r2SCAN+rVV10 run on methylated a-SiO2 representing SiOCH, with surface densities of 2.8 nm⁻² for Si-CH3 and 1.4 nm⁻² for OH, reaction O-H* + Ta(NtBu)(NMe2)3 → O-Ta(NtBu)(NMe2)2* + HNMe2 (Ta(NtBu)(NMe2)3 = (tert-butylimido)tris(dimethylamido)tantalum) at a full inhibitor layer of (dimethylamino)trimethylsilane (bound by SiMe3(NMe2) + H* → SiC3H9* + C2H7N; 0.7 per nm²), surface cell area 1.45 nm² (remark: not checked against measurements; one patch of a glass that a learned potential made; the slab may have a lower form) finished: ΔE_TS (vs. separated reactants) = -0.29 eV, activation energy from the adsorbed state = 0.64 eV, E(adsorbed products) − E(separated reactants) = -1.34 eV, energy of the separated products relative to the separated reactants = -0.76 eV
rev-vdW-DF2//r2SCAN+rVV10 run on amorphous Al2O3 with 7.2 OH/nm², reaction [CH3S]* + MoCl5 → Cl* + [CH3S]MoCl4 at a full inhibitor layer of methanethiol (bound by MeSH + OH* → CH3S* + H2O; 4.5 per nm²), surface cell area 1.11 nm² (remark: not checked against measurements; from a constrained structure, not a true saddle; one patch of a glass that a learned potential made; the products lie above the transition state; the slab has a lower form) finished: ΔE_TS (vs. separated reactants) = -1.16 eV
r2SCAN+rVV10 run on phosphosilicate glass with one P to eight Si (modelled as Si32P4O74), reaction Si-O + H2 → Si-H + H-O of one molecule with one Si-O bond, at one 1.63 Å bond picked for a low transition state, with the attacked Si bonded to 4 O, and the leaving O to 2 Si at an angle of 132° to the bond (remark: barely checked against measurements; the glass is a bond-switching model; probably about 0.2 eV too low, to judge by coupled cluster on molecules) finished: ΔE‡ (relative to the separated gas molecule and glass) = 2.09 eV, reaction barrier measured from the molecule's most stable state beside the bond = 2.24 eV
r2SCAN+rVV10 run on clean (0001) surface of ruthenium, reaction Ru(tmm)(CO)3 → Ru(tmm)(CO)2* + CO* (Ru(tmm)(CO)3 = tricarbonyl(trimethylenemethane)ruthenium) at a full inhibitor layer of acetylacetone (enol) (bound by Hacac → C5H7O2* + ½ H2; 2.5 per nm²), less one molecule per cell,, surface cell area 1.57 nm² (remark: not checked against measurements; the top may be a constrained point on the way into the layer) finished: ΔE_TS (vs. separated reactants) = -0.16 eV, transition-state energy difference between the inhibited and uninhibited surfaces (inhibited − uninhibited, each at its best site) = 3.78 eV
HSE06-D3(BJ)//r2SCAN+rVV10 run on amorphous HfO2 with 6.7 OH/nm², reaction O-H* + HfCp(NMe2)3 → O-Hf(C5H5)(NMe2)2* + HNMe2 (HfCp(NMe2)3 = (cyclopentadienyl)tris(dimethylamido)hafnium) at a full inhibitor layer of hexafluoroacetylacetone (enol) (bound by Hhfac + OH* → C5HO2F6* + H2O; 2.5 per nm²), less one molecule per cell,, surface cell area 1.19 nm² (remark: not checked against measurements; from a constrained structure, not a true saddle; one patch of a glass that a learned potential made; the reference layer relaxed to a lower form) finished: ΔE_TS (vs. separated reactants) = 0.14 eV, activation energy from the adsorbed state = 1.14 eV, transition-state energy difference between the inhibited and uninhibited surfaces (inhibited − uninhibited, each at its best site) = 1.89 eV
optB88-vdW//r2SCAN+rVV10 run on clean (110) surface of tungsten, reaction [C6H5N]H* + Mo(NtBu)2(NMe2)2 → [C6H5N]Mo(NtBu)2(NMe2)* + HNMe2 (Mo(NtBu)2(NMe2)2 = bis(tert-butylimido)bis(dimethylamido)molybdenum) at a full inhibitor layer of aniline (bound by aniline → C6H6N* + ½ H2; 2.0 per nm²), surface cell area 1.48 nm² (remark: not checked against measurements; from a constrained structure, not a true saddle) finished: ΔE_TS (vs. separated reactants) = -0.82 eV, activation energy from the adsorbed state = 0.45 eV
r2SCAN+rVV10 run on borophosphosilicate glass (Si28B6P4O75, B:P:Si = 3:2:14), reaction P=O + H2O → P(OH)-OH of one molecule with one P=O bond, at one 1.45 Å bond picked as typical, with the attacked P bonded to O at 1.45, O at 1.57, O at 1.57 and O at 1.58 Å, and the double bond's O to P at 1.45 Å, the 1st of 2 such (remark: barely checked against measurements; the glass is a bond-switching model; probably about 0.2 eV too low, to judge by coupled cluster on molecules) finished: ΔE‡ (relative to the separated gas molecule and glass) = 0.87 eV
optB88-vdW//r2SCAN+rVV10 run on bare TiN(100) surface, reaction [C4H10N]* + MoO2Cl2 → Cl* + [C4H10N]MoO2Cl* at a full inhibitor layer of butylamine (bound by BuNH2 → C4H10N* + ½ H2; 5.6 per nm²), surface cell area 1.78 nm² (remark: not checked against measurements; from a constrained structure, not a true saddle; the top may be a constrained point on the way into the layer) finished: ΔE_TS (vs. separated reactants) = -0.24 eV
HSE06-D3(BJ)//r2SCAN+rVV10 run on a-Si3N4 slab terminated by NH2 (4.3 nm⁻²) and NH (4.3 nm⁻²), reaction N-H* + Ru(tmm)(CO)3 → N-Ru(CO)3(tmm·H)* (Ru(tmm)(CO)3 = tricarbonyl(trimethylenemethane)ruthenium) at a full inhibitor layer of butanoic acid (bound by nPrCOOH + NH2* → C4H7O2* + NH3; 4.3 per nm²), surface cell area 1.16 nm² (remark: not checked against measurements; from a constrained structure, not a true saddle; its edge-sharing tetrahedra may be unusually reactive; one patch of a glass that a learned potential made; the slab has a lower form; the true top may be higher) finished: ΔE_TS (vs. separated reactants) = 2.11 eV, activation energy from the adsorbed state = 2.75 eV, transition-state energy difference between the inhibited and uninhibited surfaces (inhibited − uninhibited, each at its best site) = 1.76 eV
r2SCAN+rVV10 run on bare Mo(110), reaction GaCl3 → GaCl2* + Cl* at a full inhibitor layer of butanethiol (bound by BuSH → C4H9S* + ½ H2; 5.9 per nm²), less one molecule per cell,, 1.54 nm² cell (remark: not checked against measurements; the inhibitors move aside, over an unknown barrier; the top may be a constrained point on the way into the layer) finished: ΔE_TS (vs. separated reactants) = -0.48 eV
r2SCAN on r2SCAN+rVV10 geometries run on amorphous-phase Zn2SiO4, reaction Zn-O + H2O → Zn-OH + H-O of one molecule with one Zn-O bond, lowest value found among bonds of this type (remark: barely checked against measurements; a learned potential made the glass; probably about 0.2 eV too low, to judge by coupled cluster on molecules; the search is unsure in glasses with a metal; the molecule may have easier ways to react; the attacked bond doesn't fully break) finished: ΔE‡ (relative to the separated gas molecule and glass) = -0.59 eV
r2SCAN+rVV10 run on disordered RuO2 layer on Ru(0001), with 3.8 OH per nm² (a model of ruthenium's native oxide), reaction O-H* + HfCl4 → O-HfCl3* + HCl at a full inhibitor layer of acetylacetone (enol) (bound by Hacac + OH* → C5H7O2* + H2O; 2.5 per nm²), 1.57 nm² cell (remark: not checked against measurements; from a constrained structure, not a true saddle; one patch of a glass that a learned potential made; the true top may be higher) finished: ΔE_TS (vs. separated reactants) = -1.19 eV, activation energy from the adsorbed state = 0.73 eV, transition-state energy difference between the inhibited and uninhibited surfaces (inhibited − uninhibited, each at its best site) = 0.16 eV